PdIrCa₂P₂ in Pmc2₁ was studied in r2SCAN, where its bandgap calculated with spin–orbit coupling (SOC) equals 0.00 eV.

FeNb₂Ta₅ in Pbam was studied in r2SCAN, where its density of states at the Fermi energy including spin-orbit interaction equals 0.94 per eV per atom and its cohesive energy E_c including the spin-orbit interaction equals 6.84 eV atom⁻¹.

Within r2SCAN, Zn₃Ru in Pm3̄m is found to have an EFG V_zz (Ru) of 0.00 ×10²¹ V/m², an EFG V_zz (Zn) of 6.36 ×10²¹ V/m², a η_Q(Zn) of 0.00, a Zn quadrupolar coupling constant C_Q (absolute value) of 18.8 MHz and a max. NQR freq. (Zn) of 5.63 MHz.

GaTi₂Ge in P2₁/m was studied in r2SCAN, where its resistivity–mean free path product along the worst axis equals 28.7 ×10⁻¹⁶ Ω m².

GaZn₂Rh₅B₂ in P4/mbm was studied in r2SCAN, where its bare plasma frequency ω_pl equals 4.16 eV, its v_F,rms equals 5.75 ×10⁵ m/s, its ρ_0λ product equals 17.2 ×10⁻¹⁶ Ω m², its ħω_p,min equals 3.17 eV, its maximum plasma frequency equals 5.64 eV and its product of bulk resistivity and mean free path (ρ_0λ) along the optimal axis equals 9.29 ×10⁻¹⁶ Ω m².

Within r2SCAN, Sc4Zn3Sn in R-3m is found to have a colour parameter L* of 76, a CIELAB red-green coordinate a* of 0.00, a CIELAB yellow-blue coordinate b* of 4 and a C* value in CIELAB color space of 4.

Within r2SCAN, TcWTi in Cmcm is found to have an average Ti Bader charge of 1.33 e, an average W Bader charge of -0.21 e and an average Tc Bader charge of -1.12 e.

Ta₃MnCa₄N₈ in R3̄m was studied in r2SCAN, where its Ta quadrupolar coupling constant C_Q (absolute value) equals 1036 MHz and its max. NQR freq. (Ta) equals 222 MHz.

Within r2SCAN, In6AsO12 in R-3 is found to have a density of electronic states at ε_F of 0.47 per eV per atom.

GaNiNa₂O₄ in P2/m was studied in r²SCAN+U, where its E_form equals -1.73 eV atom⁻¹.

AgLi₃H₄ in Pmn2₁ was studied in r2SCAN, where its calculated electronic band gap equals 3.03 eV.

Pd₃TaRb₂S₆ in Fmmm was studied in r2SCAN, where its resistivity–mean free path product along the worst axis equals 232 ×10⁻¹⁶ Ω m².